r²SCAN+rVV10 gives monolayer WSe₂ with an adsorbed Zn_3 cluster (lowest flat-lying form) a smallest Zn-Zn separation within the cluster of 2.65 angstrom, a d_min to surface Se of 3.13 angstrom, an overall charge state of the cluster from Bader charge analysis of 0.18 e, a net Hirshfeld spin moment of the cluster of 0.0 μ_B and an E_adh (vs. isolated cluster at its as-adsorbed geometry, positive if bound) of 0.84 eV.